{"formula": "Hf₂SnGeO₈", "sg": "P2, monoclinic", "xc": "r²SCAN", "energy of mixing from SnGe3O8 and SnHf3O8 in the P2 structure [meV/atom]": 17.67}